When ruarsite (RuAsS) (P2$_{1}$/c) is calculated with a photodiode's simulation (drift-diffusion, with HSE06's gap and AMSET on r2SCAN's bands), the η × f$_{3dB}$ is 0.00 GHz and the photodiode quantum efficiency (QE) at 670 nm is 0.00 %.
We ran a photodiode's simulation (drift-diffusion, with HSE06's gap and carriers and r2SCAN's spectrum) on orthorhombic BeGeN$_{2}$ (Pna2$_{1}$) and found that its η × f$_{3dB}$ is 0.00 GHz.
When α-Al2O3 (R-3c) is calculated with a photodiode's simulation (drift-diffusion, with HSE06's gap and AMSET on r2SCAN's bands), the η × f$_{3dB}$ is 0.00 GHz and the photodiode quantum efficiency (QE) at 193 nm is 0.00 %.
We ran a photodiode's simulation (drift-diffusion, with HSE06's gap and AMSET on r2SCAN's bands) on triclinic Mo$_{3}$MgK$_{4}$O$_{12}$ (P$\bar{1}$) and found that its η × f$_{3dB}$ is 0.00 GHz and its photodiode quantum efficiency (QE) at 213 nm is 0.00 %.
When monoclinic Ba$_{5}$B$_{4}$O$_{10}$F$_{2}$ (C2/c) is calculated with a photodiode's simulation (drift-diffusion, with HSE06's gap and AMSET on r2SCAN's bands), the η × f$_{3dB}$ is 0.00 GHz and the photodiode quantum efficiency (QE) at 430 nm is 0.00 %.
We ran a photodiode's simulation (drift-diffusion, with HSE06's gap and AMSET on r2SCAN's bands) on cubic CaIn$_{2}$O$_{4}$ (calcium indium oxide) (Fd$\bar{3}$m) and found that its η × f$_{3dB}$ is 0.00 GHz and its photodiode quantum efficiency (QE) at 355 nm is 0.00 %.
When monoclinic In$_{2}$ZnSeS$_{3}$ (P2/m) is calculated with a photodiode's simulation (drift-diffusion, with HSE06's gap and carriers and r2SCAN+rVV10's spectrum), the η × f$_{3dB}$ is 0.00 GHz and the photodiode quantum efficiency (QE) at 980 nm is 0.00 %.
When orthorhombic Mg$_{3}$V$_{2}$O$_{8}$ (magnesium orthovanadate) (Cmce) is calculated with a photodiode's simulation (drift-diffusion, with HSE06's gap and AMSET on r2SCAN's bands), the η × f$_{3dB}$ is 0.00 GHz and the photodiode quantum efficiency (QE) at 248 nm is 0.00 %.